1. amorphous SiO2 with 4.1 OH per nm², reaction O-H* + Ru(EtCp)2 → O-Ru(EtCp)* + EtCpH (Ru(EtCp)2 = bis(ethylcyclopentadienyl)ruthenium) at a full inhibitor layer of butanoic acid (bound by nPrCOOH + OH* → C4H7O2* + H2O; 3.4 per nm²), less one molecule per cell,, 1.45 nm² cell, gas at 10 Pa: transition-state theory on r²SCAN+rVV10 (remark: not checked against measurements; one patch of a glass that a learned potential made; the separated products may be too high; the slab has a lower form; with estimated vibrations) Arrhenius activation energy of desorption of the gaseous product (250 °C) 1.10 eV, log10 of the prefactor of desorption of the gaseous product in s⁻¹ (250 °C) 17.7, log10 of the rate constant of desorption of the gaseous product in s⁻¹ (250 °C) 7.1